First-principles data

With optB88-vdW//rev-vdW-DF2, we obtain for the CCHCO* fragmentation step giving CHC* + CO* on an Ir(211) slab (remark: not checked against measurements) a ΔE_rxn (species adsorbed separately) of -1.30 eV.
Calculations on an O atom (bonded to 2 In and 1 Ga at 1.82 to 2.12 Å) in amorphous multicomponent oxide with In, Ga and Zn cations in a mole ratio of 3:1:2 (non-defective cell, melt-quench realization 1) with LAK on r²SCAN geometries (remark: such values missed their lab check; a learned potential made the glass) yield a ¹⁷O C_Q of 4.92 MHz.
With transition-state theory on rev-vdW-DF2//r²SCAN+rVV10, we obtain for the reaction RuO4 → RuO3* + O* at a full inhibitor layer of butanethiol (bound by BuSH → C4H9S* + ½ H2; 5.6 per nm²), less one molecule per cell, on clean (100) surface of TiN (A = 1.78 nm², P = 10 Pa) (remark: not checked against measurements; from a constrained structure, not a true saddle; its electronic state is in doubt; the adsorbed precursor is ionized, so this holds only at about one per cell; the inhibitors move aside, over an unknown barrier; the reference layer relaxed to a lower form; the top may be a constrained point on the way into the layer; with estimated vibrations) an Ea(from adsorbed state, 250 °C) in the Arrhenius rate law of 0.59 eV and a log10 of the first-order rate constant for reaction of the adsorbed species, in s⁻¹, at 250 °C of 6.4.
With DD-r²SCAN, we obtain for the point defect Sb_N in beta-Si3N4 (3-coordinate N site, mean N–Si bond length 1.74 Å, spin-only moments 0 μB (charge -2) and 1 μB (charge -3)) (remark: it has rearranged away from the named sites; one charge is never the lowest (negative U)) a transition level ε(-3/-2) measured from the VBM of 5.94 eV and a transition level ε(-3/-2) measured down from the CBM of 1.01 eV.
Calculations on a Ga atom (bonded to 4 O at 1.80 to 1.88 Å) in amorphous oxide of In and Ga in the atomic ratio 1:1 (non-defective cell, melt-quench realization 4) with r2SCAN (remark: such values missed their lab check; a learned potential made the glass) yield a C_Q(⁷¹Ga) of 8.3 MHz and an EFG asymmetry parameter η of 0.71.
Calculations on an inhibitor layer of butanoic acid (bound by nPrCOOH → C4H7O* + O* + ½ H2) on Mo (110), bare (1.54 nm² periodic slab model) with RPBE//r²SCAN+rVV10 (remark: r2SCAN+rVV10 missed its lab check on layers' densities and losses; the first product reacted further) yield a mean reaction energy of the molecules added between 0 and 0.7 per nm² of -2.44 eV, a mean reaction energy of the molecules added between 0.7 and 1.3 per nm² of -2.30 eV, a mean reaction energy of the molecules added between 1.3 and 2 per nm² of -2.00 eV, a mean reaction energy of the molecules added between 2 and 2.6 per nm² of -1.80 eV, a mean reaction energy of the molecules added between 2.6 and 3.3 per nm² of -1.03 eV and a mean reaction energy of the molecules added between 3.3 and 3.9 per nm² of -0.64 eV.
With LDA, we obtain for SrSnO3 perovskite ((110)-oriented film under +2% biaxial strain, Pnma phase, pseudocubic axes with a ≤ b, single domain, constant strain, T = 0 K) (remark: not checked against measurements) a minimum principal static relative permittivity of 15.6, an intermediate principal component of the diagonalized static dielectric tensor of 16.2 and a largest eigenvalue of the static dielectric tensor of 19.3.
With RPBE//rev-vdW-DF2, we obtain for cyclo[C(C(C)(CH))CHCHC(CH2)CHCH](ads) + O(ads) → cyclo[C(C(C)2)CHCHC(CH2)CHCH](ads) + OH(ads) on Ru(0001) a transition-state energy relative to the separately adsorbed reactants of 1.57 eV.
Calculations on an isolated pair of neutral Na and Lu atoms (lowest electronic state found, relative to the separate atoms) with scalar-relativistic PBE0 (remark: not checked against measurements) yield a pair potential V(r) at r = 2 Å of 2.880 eV, a pair potential V(r) at r = 2.2 Å of 1.634 eV, a pair potential V(r) at r = 2.4 Å of 0.925 eV, a pair potential V(r) at r = 2.6 Å of 0.402 eV, a pair potential V(r) at r = 2.8 Å of 0.018 eV and a pair potential V(r) at r = 3 Å of -0.201 eV.
Calculations on a free-standing 1.15 nm thick (111) film of Al (Fm-3m) (5 atomic layers, with 7.3 H atoms/nm² adsorbed in an ordered layer on the top face, 300 K, current along [10-1], by projection on atomic spheres) with r2SCAN (remark: the adsorbed layer is unstable against desorbing as molecules) yield a G_ads/G_total (ballistic, adsorbed H) of 2.3 %, a layer-resolved ballistic conductance fraction (layer 1 from the top) of 20.2 %, a layer-resolved ballistic conductance fraction (layer 2 from the top) of 18.7 %, a layer-resolved ballistic conductance fraction (layer 3 from the top) of 19.0 %, a layer-resolved ballistic conductance fraction (layer 4 from the top) of 19.6 % and a layer-resolved ballistic conductance fraction (layer 5 from the top) of 20.2 %.
Calculations on one W atom on free-standing graphene with a trivacancy with r²SCAN+rVV10 (remark: not checked against measurements; may not be converged; leaving the opening costs more) yield an Eb for penetration through the sheet, from the landing site of 0.22 eV.
Calculations on the etch step (*Ge)2GeBr2 + HF(g) → (*Ge)GeBr2F + *GeH (HF breaking the Ge-Ge back bond; once the site has reacted with 1 Br2) on Ge(100)-(2×1), with one Br on each dimer atom (1.28 nm² cell) with RPBE//r²SCAN+rVV10 (remark: r2SCAN+rVV10 missed its lab check on barriers; a barrierless path may exist; a higher saddle may lie on the way; a ligand bridges two atoms, which the equation doesn't show; includes the strain of a crowded layer; other bonds change too; the saddle covers only a later part of the step; the saddle covers only part of the step) yield an Ea,rev of 0.07 eV.
Calculations on Si–N hydrolysis of SiH(NH2)2-NHSiH3 (H-rich nitride/polysilazane cluster model) in pure water (3 additional explicit water molecules, pure water, associative mechanism) with r²SCAN-D4/SMD//B3LYP-D4 (remark: this method missed its lab check; in ωB97M-V/SMD it lies below a neighboring minimum, so is no barrier from that side) yield a G_rel of the 3rd TS (H transfer, T = 25 °C, zero at separated reactants) of 3.3 kJ/mol.
With B2GP-PLYP-D3(BJ)//ωB97X-D3(BJ), we obtain for gaseous SiBrI2 (name: bromodiiodosilyl radical) (remark: not checked against measurements) a vertical ionization energy of 8.12 eV, an E(neutral) − E(anion) with both at the neutral equilibrium geometry of 2.20 eV, an adiabatic electron affinity EA_ad of 3.13 eV and a vertical electron detachment energy of the anion of 3.63 eV.
Calculations on the reaction Ti(CH3CH(CH3)O)* + H* → Ti* + CH3CH(CH3)OH* on Si-terminated C54-TiSi2(111) with harmonic transition-state theory on RPBE//rev-vdW-DF2 (remark: the saddle is only one stage's, and another may be higher; DFT didn't follow the whole path) yield a log10 of the forward rate constant in site⁻¹ s⁻¹ at 200 °C and unit coverages of -7.3, a log10 of the forward rate constant in site⁻¹ s⁻¹ at 300 °C and unit coverages of -3.7, a log10 of the forward rate constant in site⁻¹ s⁻¹ at 400 °C and unit coverages of -1.3 and a log10(k_rev/s⁻¹) at 300 °C, per site at unit coverages of 12.5.
Calculations on rock salt GaN with Ca on 6.25% of the cation sites and compensating vacancies on 2.08% of the N sites (stress-free, one quasi-random Ga45Ca3N47 cell) with HSE06 on r²SCAN+rVV10 geometries (remark: the same calculation in r2SCAN+rVV10 missed its lab check) yield an E − Ewz of 776.5 meV per formula unit.
Calculations on the point defect Hf_C in 3C-SiC (F-43m) (1×10²⁰ cm⁻³ defects in the +2 charge state, Hf displaced on relaxation into an interstitial–vacancy-like pair, without phonon–carrier scattering) with HSE06 (partly with r²SCAN force constants) + T-matrix and Boltzmann transport (remark: the same calculation in r2SCAN missed its lab check on dopants that give free carriers; the defect's scattering is probably a little low; may not be converged in the phonon mesh; from a small supercell, whose images affect the defect strongly) yield a lattice thermal conductivity κL at 300 K for a boundary mean free path of 20 nm of 23.4 W m-1 K-1, a lattice thermal conductivity κL at 300 K for a boundary mean free path of 100 nm of 40.3 W m-1 K-1 and a lattice thermal conductivity κL at 300 K for a boundary mean free path of 1000 nm of 55.2 W m-1 K-1.
With r²SCAN + T-matrix and Boltzmann transport, we obtain for the point defect Cl_As in cubic BAs (F-43m) (charge state 0, 2 unpaired spins, defect concentration 1e20 cm⁻³) (remark: this method missed its lab check; leaves out scattering by the defect's spin or reorientation) a κ_lat at 300 K with the defects modeled as pure mass disorder of 282 W m-1 K-1 and a lattice thermal conductivity at 300 K with defect scattering from force-constant changes only of 119 W m-1 K-1.
With transition-state theory with Eckart tunneling on PW6B95-D3(BJ)//ωB97X-D3(BJ), we obtain for the addition reaction MoO2Cl2 + NH3 → Mo(NH2O)(OH)Cl2 in the gas phase (remark: not checked against measurements; spin-contaminated; part of the path wasn't followed, so the barrier may be higher; needs a change of spin, so may be far slower; may be far slower at low pressure) a log10 of the high-pressure-limit rate constant (cm³ molecule⁻¹ s⁻¹) for the singlet pathway at 100 °C of -56.7, a log10 of the high-pressure-limit rate constant (cm³ molecule⁻¹ s⁻¹) for the singlet pathway at 200 °C of -47.7, a log10 of the high-pressure-limit rate constant (cm³ molecule⁻¹ s⁻¹) for the singlet pathway at 300 °C of -41.7 and a log10 of the high-pressure-limit rate constant (cm³ molecule⁻¹ s⁻¹) for the singlet pathway at 400 °C of -37.5.
With r2SCAN, we obtain for V2H (I41/amd) (r2SCAN-relaxed structure) an a-axis ρ₀λ figure of merit in the constant-mean-free-path approximation of 6.86 ×10⁻¹⁶ Ω m², a (ρ₀λ)_c, constant mean free path of 10.1 ×10⁻¹⁶ Ω m² and a ρ×λ figure of merit (constant mean free path, from the isotropic average of the conductivity tensor) of 7.67 ×10⁻¹⁶ Ω m².
With ωB97M-V//ωB97X-D3(BJ), we obtain for gaseous InH2(hmds) (name: (bis(trimethylsilyl)amido)dihydridoindium) an In 5p character of the excess-electron orbital in the relaxed anion of 59 %, an In 5s character of the excess-electron orbital in the relaxed anion of 18 %, a H 1s character of the excess-electron orbital in the relaxed anion of 12 %, a N 2p character of the excess-electron orbital in the relaxed anion of 4 % and a root-mean-square radius of the excess electron's orbital at the optimized anion geometry of 2.1 Å.
Calculations on an O atom (bonded to 3 In and 1 Ga; 3.87 Å from the defect) at an O vacancy holding one H (charge +1; as H on metal; the missing O was bonded to 1 In and 3 Ga; nearest metals Ga at 2.1 Å, Ga at 2.1 Å, In at 2.2 Å, Ga at 2.4 Å and Ga at 3.2 Å) in amorphous oxide of In and Ga in the atomic ratio 1:2 with HSE06 on r²SCAN geometries (remark: such values missed their lab check; a learned potential made the glass) yield a ¹⁷O C_Q of 1.97 MHz.
With rev-vdW-DF2, we obtain for the (100) surface of NiSi (Pnma) (outer planes as cut: Si/Si/Ni/Ni at depths of 0.0/0.7/1.6/1.7 Å, axes: 5.2 × 3.4 × 5.6 Å) (remark: not checked against measurements) an electron work function of 5.15 eV. When NiSi (Pnma) is measured, the work function is 4.82 eV.
With optB88-vdW//rev-vdW-DF2, we obtain for CH2NC on N-terminated ε-TaN(10-11) (remark: the same calculation in rev-vdW-DF2 missed its lab check) a formation energy referenced to gas-phase CH4, NH3 and H2 of 1.61 eV.
Calculations on wurtzite Al0.67Sc0.33N with Ca on 2.08% of the cation sites and Ti on 2.08% of the cation sites (stress-free, one quasi-random Al30Sc16TiCaN48 cell) with r²SCAN+rVV10 yield a mean qB(Al) of 2.49 e, a mean qB(Sc) of 1.88 e, a mean qB(Ca) of 1.42 e, a mean qB(Ti) of 2.04 e and a mean qB(N) of -2.26 e.
Calculations on a C atom (bonded to 3 H and C; one of 8 alike) of gaseous tetraisopropoxotitanium (Ti(OiPr)4) (isolated, in vacuum) with HSE06 ΔSCF on r²SCAN+rVV10 geometries yield a binding energy Eb of the carbon 1s level with respect to the vacuum level on a scale anchored to one measured peak of 290.16 eV and a C 1s core-level shift with respect to C bound to 4 H atoms in gaseous CH4 of -0.68 eV.
Calculations on nickel-doped HfO2 in the polar Pca2_1 phase, Ni on 9.38% of cation sites with compensating V_O on 4.69% of O sites (fully relaxed, one Hf29Ni3O61 special quasirandom structure (SQS), single-domain, x_1 along the long axis and x_3 along P, with P referenced to fluorite) with r2SCAN (remark: not checked against measurements) yield a C11 of 342 GPa, a C22 of 362 GPa, a C33 of 366 GPa, a C23 of 121 GPa, a C13 of 108 GPa and a C12 of 135 GPa.
Calculations on the reaction Al(N(CH3)2)I2* → Al(N(CH3)2)I* + I* on Al-terminated θ-CuAl2(001) with harmonic transition-state theory on RPBE//rev-vdW-DF2 yield a log10 of the rate constant of the forward reaction in s⁻¹ at 200 °C of 12.5, a log10 of the rate constant of the forward reaction in s⁻¹ at 300 °C of 12.5, a log10 of the rate constant of the forward reaction in s⁻¹ at 400 °C of 12.5, a log10(k_rev/s⁻¹) at 300 °C, per site at unit coverages of 10.0 and a log10 of the reaction probability per incident gas molecule at 300 °C of 0.0.
With r²SCAN with HSE06 band edges, we obtain for the point defect Na_i in cubic diamond (C) (remark: the carriers may be the host's own; a lower state may be missing; the host's gap may be too narrow) a transition level ε(0/+1) measured from the VBM of 3.81 eV and a transition level ε(0/+1) measured down from the CBM of 1.49 eV.
Calculations on the gas-phase ligand exchange MoO2Br2 + Zn(C2H5)2 → MoO2(C2H5)Br + Zn(C2H5)Br with ωB97X-D3(BJ) yield an entropy of activation at 298 K with respect to the free reactants (singlet channel, 1 bar standard state) of -192.0 J/(mol K) and a change in zero-point energy on going from the free reactants to the singlet transition state of 3.2 kJ/mol.
Calculations on interstitial O near the interface of amorphous Al2O3 on amorphous InGaZn4O7 (2.5 Å into the amorphous InGaZn4O7 from interface 2, bonded to 3 In at charge 0, bonded to 3 In at charge -2) with HSE06 (remark: one site in one model; a metastable level; the glass itself may hold the carrier; includes a wider rearrangement of the stack; not converged with the cell's size; this method missed its lab check; includes rebonding) yield a vertical trap level ET − EV(a-InGaZn4O7) for charge -1 → -2 of 3.24 eV, an E_relax after vertical transition (-1 → -2) of 1.72 eV and an offset ΔQ of the potential energy minima in the configuration coordinate diagram, -1/-2 of 9.2 amu^½ Å.
With scalar-relativistic r²SCAN, we obtain for an isolated pair of neutral K and Sr atoms (lowest electronic state found, head-on collision, by centre-of-mass energy) (remark: not checked against measurements) a distance of closest approach r0 at E = 1000 eV of 0.549 Å and a distance of closest approach r0 at E = 3000 eV of 0.3766 Å.